Computed values

Task: estimate the HSE06 result for Ru_i in rutile tin dioxide (P42/mnm) (remark: a lower state may be missing; this method missed its lab check on levels).
Answer: ZPL position for hole capture by a center of charge +2 1.74 eV, lattice reorganization energy λ (h⁺ capture, initial q = +2) 0.82 eV, average phonon energy ⟨ħω⟩ for hole trapping at a defect of charge +2 69 meV, lower bound on the Huang–Rhys factor S for hole capture in charge state +2 11.9, ΔEb (classical, nonradiative hole capture, q = +2) 0.26 eV and PL peak position for radiative hole capture by the +2 charge state 0.92 eV

Task: estimate the r2SCAN+rVV10 with HSE06 band edges result for Ni_i in hexagonal cadmium selenide (remark: a lower state may be missing; a charge may not be stable).
Answer: no-phonon line energy for electron trapping by the defect in charge state +2 1.39 eV

Q: What does r2SCAN with HSE06 band edges give for Cr_i in sphalerite zinc selenide (remark: a lower state may be missing)?
A: The no-phonon line energy for electron trapping by the defect in charge state +2 is 1.68 eV, the relaxation energy for electron capture in charge state +2 is 0.44 eV and the 300 K emission peak width (FWHM) for capture of a CBM electron by the +2 charge state is 0.36 eV.

Q: What does HSE06 give for Nb_B in hexagonal boron nitride?
A: The ZPL position for hole capture by a center of charge 0 is 2.80 eV, the lattice reorganization energy λ (h⁺ capture, initial q = 0) is 0.43 eV, the average phonon energy ⟨ħω⟩ for hole trapping at a defect of charge 0 is 123 meV, the lower bound on the Huang–Rhys factor S for hole capture in charge state 0 is 3.5, the ΔEb (classical, nonradiative hole capture, q = 0) is 3.30 eV and the PL peak position for radiative hole capture by the 0 charge state is 2.37 eV.

Task: estimate the DD-RSH-CAM result for Gd_Si in beta-silicon carbide (remark: this method missed its lab check on levels).
Answer: no-phonon line energy for electron trapping by the defect in charge state 0 1.25 eV, relaxation energy for electron capture in charge state 0 0.52 eV, mean phonon energy of the q → q − 1 electron-capture transition with q = 0 69 meV, S (Huang–Rhys, lower bound) for e⁻ capture at q = 0 7.5, classical energy barrier to non-radiative electron capture by the defect in charge state 0 0.26 eV and emission peak energy for radiative electron capture in charge state 0 0.73 eV

Q: What does DD-RSH-CAM give for Ta_Ge in cristobalite-like germanium diselenide (I-42d) (remark: this method missed its lab check on levels)?
A: The no-phonon line energy for electron trapping by the defect in charge state +1 is 1.62 eV, the relaxation energy for electron capture in charge state +1 is 0.18 eV, the mean phonon energy of the q → q − 1 electron-capture transition with q = +1 is 29 meV, the S (Huang–Rhys, lower bound) for e⁻ capture at q = +1 is 6.2, the classical energy barrier to non-radiative electron capture by the defect in charge state +1 is 2.93 eV and the emission peak energy for radiative electron capture in charge state +1 is 1.44 eV.

Task: estimate the DD-RSH-CAM result for Y on Be's site in wurtzite BeO (P63mc) (remark: the carriers may be the host's own; this method missed its lab check on levels).
Answer: ZPL position for hole capture by a center of charge 0 9.16 eV, lattice reorganization energy λ (h⁺ capture, initial q = 0) 1.12 eV, average phonon energy ⟨ħω⟩ for hole trapping at a defect of charge 0 107 meV, lower bound on the Huang–Rhys factor S for hole capture in charge state 0 10.5, ΔEb (classical, nonradiative hole capture, q = 0) 14.38 eV and PL peak position for radiative hole capture by the 0 charge state 8.03 eV

Task: estimate the r2SCAN with HSE06 band edges + a polaron self-interaction correction result for Ge_Ti in tetragonal barium titanate (P4mm) (remark: the perfect host is probably unstable at 0 K).
Answer: no-phonon line energy for electron trapping by the defect in charge state +1 2.83 eV, relaxation energy for electron capture in charge state +1 0.96 eV, mean phonon energy of the q → q − 1 electron-capture transition with q = +1 55 meV, S (Huang–Rhys, lower bound) for e⁻ capture at q = +1 17.4, classical energy barrier to non-radiative electron capture by the defect in charge state +1 0.90 eV and 300 K emission peak width (FWHM) for capture of a CBM electron by the +1 charge state 0.61 eV

Q: What does r2SCAN with HSE06 band edges give for Mn_i in rutile titanium dioxide (P42/mnm) (remark: a lower state may be missing)?
A: The ZPL position for hole capture by a center of charge +3 is 2.32 eV, the lattice reorganization energy λ (h⁺ capture, initial q = +3) is 1.21 eV, the average phonon energy ⟨ħω⟩ for hole trapping at a defect of charge +3 is 67 meV, the lower bound on the Huang–Rhys factor S for hole capture in charge state +3 is 18.2, the ΔEb (classical, nonradiative hole capture, q = +3) is 0.26 eV and the PL FWHM (300 K, hole capture, initial charge +3) is 0.72 eV.

Task: estimate the r2SCAN with HSE06 band edges result for H_O in α-quartz germanium dioxide (remark: this method missed its lab check on levels).
Answer: ZPL position for hole capture by a center of charge 0 4.26 eV, lattice reorganization energy λ (h⁺ capture, initial q = 0) 1.76 eV, average phonon energy ⟨ħω⟩ for hole trapping at a defect of charge 0 47 meV, ΔEb (classical, nonradiative hole capture, q = 0) 0.88 eV and PL FWHM (300 K, hole capture, initial charge 0) 0.80 eV

Q: What does r2SCAN with HSE06 band edges give for Ru_i in GeSi3 (P-4m2) (ordered alloy) (remark: a lower state may be missing; this method missed its lab check on levels)?
A: The no-phonon line energy for electron trapping by the defect in charge state +1 is 0.71 eV, the relaxation energy for electron capture in charge state +1 is 0.04 eV and the 300 K emission peak width (FWHM) for capture of a CBM electron by the +1 charge state is 0.11 eV.

Q: What does DD-RSH-CAM give for Be on Ga's site in ZnInGaO4 (R3m) (remark: this method missed its lab check on levels)?
A: The no-phonon line energy for electron trapping by the defect in charge state 0 is 1.79 eV, the relaxation energy for electron capture in charge state 0 is 1.25 eV, the mean phonon energy of the q → q − 1 electron-capture transition with q = 0 is 50 meV, the S (Huang–Rhys, lower bound) for e⁻ capture at q = 0 is 25.1 and the classical energy barrier to non-radiative electron capture by the defect in charge state 0 is 0.06 eV.

Q: What does DD-RSH-CAM give for Cl_C in diamond (carbon)?
A: The no-phonon line energy for electron trapping by the defect in charge state +1 is 2.82 eV, the relaxation energy for electron capture in charge state +1 is 0.69 eV, the mean phonon energy of the q → q − 1 electron-capture transition with q = +1 is 74 meV, the S (Huang–Rhys, lower bound) for e⁻ capture at q = +1 is 9.4, the classical energy barrier to non-radiative electron capture by the defect in charge state +1 is 1.63 eV and the emission peak energy for radiative electron capture in charge state +1 is 2.12 eV.

Task: estimate the DD-RSH-CAM result for Ti_i in HZO (Cmmm) (remark: a lower state may be missing; this method missed its lab check on levels).
Answer: ZPL position for hole capture by a center of charge +3 3.42 eV, lattice reorganization energy λ (h⁺ capture, initial q = +3) 1.30 eV, average phonon energy ⟨ħω⟩ for hole trapping at a defect of charge +3 75 meV, lower bound on the Huang–Rhys factor S for hole capture in charge state +3 17.3, ΔEb (classical, nonradiative hole capture, q = +3) 0.87 eV and PL peak position for radiative hole capture by the +3 charge state 2.12 eV

Q: What does HSE06 give for Zn_Al in wurtzite aluminum nitride (remark: a lower state may be missing; not checked against measurements)?
A: The no-phonon line energy for electron trapping by the defect in charge state 0 is 4.69 eV, the relaxation energy for electron capture in charge state 0 is 0.64 eV, the mean phonon energy of the q → q − 1 electron-capture transition with q = 0 is 74 meV, the S (Huang–Rhys, lower bound) for e⁻ capture at q = 0 is 8.6, the classical energy barrier to non-radiative electron capture by the defect in charge state 0 is 6.44 eV and the emission peak energy for radiative electron capture in charge state 0 is 4.05 eV.

Q: What does HSE06 give for Sr_Sn in ordered inverse spinel zinc orthostannate (P4122) (remark: a charge may not be stable)?
A: The no-phonon line energy for electron trapping by the defect in charge state -1 is 1.93 eV, the relaxation energy for electron capture in charge state -1 is 1.10 eV, the mean phonon energy of the q → q − 1 electron-capture transition with q = -1 is 48 meV, the S (Huang–Rhys, lower bound) for e⁻ capture at q = -1 is 23.2, the classical energy barrier to non-radiative electron capture by the defect in charge state -1 is 0.15 eV and the emission peak energy for radiative electron capture in charge state -1 is 0.82 eV.

Q: What does DD-RSH-CAM give for La_Ga in GaAl7N8 (Cm) (ordered alloy)?
A: The no-phonon line energy for electron trapping by the defect in charge state +1 is 4.75 eV, the relaxation energy for electron capture in charge state +1 is 0.74 eV, the mean phonon energy of the q → q − 1 electron-capture transition with q = +1 is 72 meV, the S (Huang–Rhys, lower bound) for e⁻ capture at q = +1 is 10.3, the classical energy barrier to non-radiative electron capture by the defect in charge state +1 is 5.48 eV and the emission peak energy for radiative electron capture in charge state +1 is 4.01 eV.

Q: What does DD-RSH-CAM give for Ag_i in α-silicon nitride (remark: a lower state may be missing; a charge may not be stable; this method missed its lab check on levels)?
A: The ZPL position for hole capture by a center of charge 0 is 5.70 eV, the lattice reorganization energy λ (h⁺ capture, initial q = 0) is 0.80 eV, the average phonon energy ⟨ħω⟩ for hole trapping at a defect of charge 0 is 76 meV, the lower bound on the Huang–Rhys factor S for hole capture in charge state 0 is 10.5, the ΔEb (classical, nonradiative hole capture, q = 0) is 7.49 eV and the PL peak position for radiative hole capture by the 0 charge state is 4.90 eV.

Task: estimate the DD-RSH-CAM result for F_i in silicon carbodiimide nitride (Aea2) (remark: a lower state may be missing; the guest may have taken a host atom's site; this method missed its lab check on levels).
Answer: no-phonon line energy for electron trapping by the defect in charge state 0 4.70 eV, relaxation energy for electron capture in charge state 0 1.21 eV, emission peak energy for radiative electron capture in charge state 0 3.49 eV and 300 K emission peak width (FWHM) for capture of a CBM electron by the 0 charge state 0.83 eV

Q: What does DD-RSH-CAM give for W on Zr's site in monoclinic ZrO2 (P21/c)?
A: The ZPL position for hole capture by a center of charge +1 is 3.47 eV, the lattice reorganization energy λ (h⁺ capture, initial q = +1) is 0.97 eV, the average phonon energy ⟨ħω⟩ for hole trapping at a defect of charge +1 is 80 meV, the lower bound on the Huang–Rhys factor S for hole capture in charge state +1 is 12.1, the ΔEb (classical, nonradiative hole capture, q = +1) is 1.61 eV and the PL peak position for radiative hole capture by the +1 charge state is 2.50 eV.

Q: What does DD-RSH-CAM give for Mn_i in periclase (magnesium oxide) (remark: a lower state may be missing; this method missed its lab check on levels)?
A: The ZPL position for hole capture by a center of charge +1 is 5.57 eV, the lattice reorganization energy λ (h⁺ capture, initial q = +1) is 1.28 eV, the average phonon energy ⟨ħω⟩ for hole trapping at a defect of charge +1 is 71 meV, the lower bound on the Huang–Rhys factor S for hole capture in charge state +1 is 17.9, the ΔEb (classical, nonradiative hole capture, q = +1) is 3.60 eV and the PL peak position for radiative hole capture by the +1 charge state is 4.29 eV.

Q: What does HSE06 give for Ga_Cu in cuprite cuprous oxide?
A: The no-phonon line energy for electron trapping by the defect in charge state +1 is 1.27 eV, the relaxation energy for electron capture in charge state +1 is 0.20 eV, the mean phonon energy of the q → q − 1 electron-capture transition with q = +1 is 53 meV, the S (Huang–Rhys, lower bound) for e⁻ capture at q = +1 is 3.7, the classical energy barrier to non-radiative electron capture by the defect in charge state +1 is 1.46 eV and the emission peak energy for radiative electron capture in charge state +1 is 1.07 eV.

Q: What does r2SCAN with HSE06 band edges give for As_i in cubic gallium phosphide (remark: a lower state may be missing)?
A: The ZPL position for hole capture by a center of charge -1 is 1.35 eV, the lattice reorganization energy λ (h⁺ capture, initial q = -1) is 0.26 eV, the average phonon energy ⟨ħω⟩ for hole trapping at a defect of charge -1 is 27 meV, the lower bound on the Huang–Rhys factor S for hole capture in charge state -1 is 9.9, the ΔEb (classical, nonradiative hole capture, q = -1) is 1.12 eV and the PL FWHM (300 K, hole capture, initial charge -1) is 0.29 eV.

Q: What does HSE06 give for Sr_Hf in ferroelectric orthorhombic hafnium oxide?
A: The no-phonon line energy for electron trapping by the defect in charge state -1 is 5.02 eV, the relaxation energy for electron capture in charge state -1 is 1.55 eV, the mean phonon energy of the q → q − 1 electron-capture transition with q = -1 is 68 meV, the S (Huang–Rhys, lower bound) for e⁻ capture at q = -1 is 23.0, the classical energy barrier to non-radiative electron capture by the defect in charge state -1 is 1.93 eV and the emission peak energy for radiative electron capture in charge state -1 is 3.46 eV.